When an atomically thin sheet of ordered MoSe0.5S0.5Te is calculated with PET-OMAD-S (machine-learned potential) (remark: doubtful: the cell and its end members may not have kept one structure), the energy of mixing from MoSTe and MoSeTe as such sheets is -1.892 meV/atom.